First-principles data

Within VASP (PBE), P solute in (001)-oriented Si (−1% strain) in contact with Br at Δμ = 0 eV is found to have a surface-clearing potential of -0.918 eV, a mean surface stress τ of -0.0563 N/m and a distance to the nearest boundary in the phase diagram of 0.88 eV.